Simulation summary

We ran HISS on YFeB₂O₆ (R3̄) (remark: not the ground state) and found that its minimum optical phonon frequency ω_min at the Γ point (imaginary modes negative) is 153.9 cm-1.
When Li2CS3 (P21/m) is calculated with r2SCAN+D3(BJ), the minimum optical phonon frequency ω_min at the Γ point (imaginary modes negative) is 53.35 cm-1.